Computed values

- interstitial H in a non-crystalline In-Hf-Zn mixed oxide (In:Hf:Zn = 3:1:2 by moles of metal), mean over sites, E$_F$ = E$_c$, versus ½H$_2$: DFT (r2SCAN) (remark: a learned potential made the glass; not checked against measurements; some of its traps are shallow in r2SCAN, and may ionise in a larger cell) formation energy (charge -1) 0.59 eV
- Ni(CH3C(CH2)CH3)Cl adsorbed on Al-terminated NiAl(100): optB88-vdW//rev-vdW-DF2 (remark: the same calculation in rev-vdW-DF2 missed its lab check; a bond is so stretched that an adsorbate may be little more than its pieces) formation energy (against Ni(s), CH4(g), HCl(g) and H2(g)) -0.48 eV
- adsorbed CH$_2$OH on chd-precovered (1.2 nm⁻²) Ru(10$\bar{1}$5), 1.69 nm² cell, chd: 1,3-cyclohexadiene: RPBE//rev-vdW-DF2 (remark: the same calculation in rev-vdW-DF2 missed its lab check on clean surfaces) formation energy (against CH4(g), H2O(g) and H2(g)) 1.47 eV
- extra O atom at an interstitial site near the amorphous Al$_2$O$_3$/amorphous InGa$_3$Zn$_2$O$_8$ interface, 5.8 Å into the amorphous InGa3Zn2O8 from interface 1, bonded to 1 O at charge +2, bonded to 1 Ga + 2 In + 1 Zn at charge -2, Fermi level at the VBM of amorphous InGa3Zn2O8, against O2 molecules: HISS (remark: one site in one model; the defect moves or rebonds away from this site; not checked against measurements) formation energy (charge 0) 0.77 eV
- adsorbed N(CH$_3$)$_2$ on Co/Si-terminated CoSi$_2$(110): RPBE//rev-vdW-DF2 (remark: the same calculation in rev-vdW-DF2 missed its lab check) formation energy (against CH4(g), NH3(g) and H2(g)) 1.93 eV
- Zn interstitial at the a-SiO$_2$/a-InGaZnO$_4$ interface, structural model 2, 0.7 Å into the amorphous SiO2 from interface 1, bonded to 4 O at charge +2, bonded to 4 O at charge 0, Fermi level at the VBM of amorphous InGaZnO4, against hcp Zn: DFT (r2SCAN) (remark: one site in one model; not checked against measurements) formation energy (charge +1) -1.45 eV
- Ni(CO)3 adsorbed on Si-terminated NiSi2(111) precovered with 15.6 Si per nm², 1.15 nm² cell: optB88-vdW//rev-vdW-DF2 (remark: the same calculation in rev-vdW-DF2 missed its lab check on clean surfaces) formation energy (against Ni(s), CH4(g), H2O(g) and H2(g)) 4.92 eV
- OH adsorbed on Si-terminated PtSi(011) (axes b < a < c) precovered with 15.8 Si per nm², 1.58 nm² cell: r2SCAN+rVV10//rev-vdW-DF2 (remark: the same calculation in rev-vdW-DF2 missed its lab check on clean surfaces; the surface itself rearranges; the layer rearranges into a lower form than its reference; the search may have missed a lower arrangement of the layer) formation energy (against H2O(g) and H2(g)) -1.36 eV, change in adsorption energy from the clean surface (positive if weaker) 0.34 eV
- P_ad on Cu(111): RPBE//rev-vdW-DF2 (remark: the same calculation in rev-vdW-DF2 missed its lab check) formation energy (against PH3(g) and H2(g)) -0.06 eV
- CHC(O)CC(CH)O adsorbed on Ir(100): RPBE//rev-vdW-DF2 (remark: the same calculation in rev-vdW-DF2 missed its lab check) formation energy (against CH4(g), H2O(g) and H2(g)) 7.14 eV
- SiH$_2$I on tetragonal MoSi$_2$(112), Si-terminated, precovered with N(CH$_3$)$_2$ (4.0 nm⁻²), A = 1.24 nm²: RPBE//rev-vdW-DF2 (remark: the same calculation in rev-vdW-DF2 missed its lab check on clean surfaces) formation energy (against SiH4(g), HI(g) and H2(g)) -0.06 eV, change in adsorption energy from the clean surface (positive if weaker) 1.07 eV
- AlBr$_2$ adsorbate on D0₂₃-type ZrAl$_3$(110), Al termination: r2SCAN+rVV10//rev-vdW-DF2 (remark: the same calculation in rev-vdW-DF2 missed its lab check) formation energy (against Al(s), HBr(g) and H2(g)) -3.67 eV
- Al(dmap) adsorbed on Al/Cu-terminated η2-CuAl(001) (axes b < c < a), dmap: 1-dimethylamino-2-propoxide: rev-vdW-DF2 (remark: this method missed its lab check) formation energy (against Al(s), CH4(g), H2O(g), NH3(g) and H2(g)) 2.02 eV
- Si_Hf defect near the interface between amorphous HfO$_2$ and the amorphous InGaZn$_4$O$_7$ beneath it, 1.0 Å into the amorphous HfO2 from interface 1, at a site bonded to 7 O, Fermi level at the VBM of amorphous InGaZn4O7, against Si and hcp Hf: DFT (r2SCAN) (remark: one site in one model; includes a wider rearrangement of the stack; not checked against measurements) formation energy (charge 0) 2.52 eV
- F on O's site in amorphous InGaZnO4 (cooled at 270 K/ps), at an O site originally bonded to Ga at 1.88 Å, In at 2.18 Å, Ga at 2.22 Å, In at 2.30 Å, Fermi level at the conduction band minimum, against ½F2 and ½O2: hybrid DFT (HSE06) (remark: a learned potential made the glass; not checked against measurements; one site in one model; may include the glass's own relaxation; includes a lasting rearrangement of the glass) formation energy (charge -1) -0.42 eV
- F interstitial near the Si(001) interface with Si$_4$O$_5$N$_2$, 0.6 Å into a-Si$_4$O$_5$N$_2$ from interface 2, 1 Si neighbours at q = +1, 1 Si neighbours at q = -1, E$_F$ = E$_{VBM}$(Si), vs. F$_2$ molecules: HISS (remark: one site in one model; includes a wider rearrangement of the stack; its rebonding leaves an atom further out short of a bond; not checked against measurements) formation energy (charge 0) -3.66 eV
- interstitial H near the interface of HfO2 on Ge(001), 1.2 Å into the Ge from interface 2, the lower (001) face of Ge against HfO2, bonded to 1 O at charge +1, bonded to 1 O at charge -1, Fermi level at the VBM of Ge, against H2 molecules: DFT (r2SCAN) (remark: one site in one model; includes a wider rearrangement of the stack; the H stays a proton, with its electrons on the stack's own atoms; its depth differs with its charge; not checked against measurements) formation energy (charge -1) 0.81 eV
- interstitial C near the interface of SiO2 on 4H-SiC(1-100), 1.0 Å into the amorphous SiO2 from interface 1, bonded to 1 C + 1 O at charge +2, bonded to 1 O at charge -2, Fermi level at the VBM of 4H-SiC, against graphite: hybrid DFT (HSE06) (remark: one site in one model; includes a wider rearrangement of the stack; its rebonding leaves an atom further out short of a bond; not checked against measurements) formation energy (charge +1) -0.27 eV, formation energy (charge 0) 1.23 eV, formation energy (charge -1) 4.00 eV, formation energy (charge -2) 7.47 eV
- adsorbed COOH on Si/Ti-terminated Ti$_5$Si$_3$(0001): rev-vdW-DF2 (remark: this method missed its lab check; the program warned about an electronic state) formation energy (against H2O(g), CH4(g) and H2(g)) -0.01 eV
- Si vacancy near the interface of nitrided SiO2 on Si(110), in Si, 2.7 Å from interface 1, site coordinated by 4 Si, E$_F$ at the Si VBM, chemical potential referenced to Si: HISS (remark: one site in one model; a nearby site is lower; a lower state of another sort isn't counted; includes a wider rearrangement of the stack; its rebonding leaves an atom further out short of a bond; not converged with the cell's size; not checked against measurements) formation energy (charge +2) 2.70 eV, formation energy (charge +1) 2.70 eV
- interstitial O near the interfaces of the ZrO$_2$/SiO$_2$ stack on Si(001), 1.5 Å into the amorphous SiO2 from interface 3, the second interface of SiO2 with ZrO2, bonded to 1 O + 1 Si at charge 0, bonded to 2 Si at charge -2, Fermi level at the VBM of Si, against O2 molecules: DFT (r2SCAN) (remark: one site in one model; not converged with the cell's size; not checked against measurements) formation energy (charge -1) 0.08 eV, formation energy (charge -2) -1.35 eV
- HCO on Rh(111) with 9.9 preadsorbed F atoms per nm², A = 1.01 nm²: rev-vdW-DF2 (remark: this method missed its lab check on clean surfaces) formation energy (against CH4(g), H2O(g) and H2(g)) 1.47 eV
- atomic Mo adsorbed on Si-terminated Mo3Si(110) precovered with 5.9 O per nm², 1.35 nm² cell: r2SCAN+rVV10//rev-vdW-DF2 (remark: the same calculation in rev-vdW-DF2 missed its lab check on clean surfaces; the layer rearranges into a higher form than its reference, and a lower one may exist) formation energy (against Mo(s)) 0.97 eV, change in adsorption energy from the clean surface (positive if weaker) -0.29 eV
- Hf on Si's site near the interface of Hf0.5Zr0.5O2/SiO2 on Si(001), 0.8 Å into the amorphous SiO2 from interface 2, the first interface of SiO2 with Hf0.5Zr0.5O2, at a site bonded to 4 O, Fermi level at the VBM of Si, against hcp Hf and Si: hybrid DFT (HSE06) (remark: one site in one model; not converged with the cell's size; a hybrid's energy for a metal is a doubtful reference; not checked against measurements) formation energy (charge 0) -2.26 eV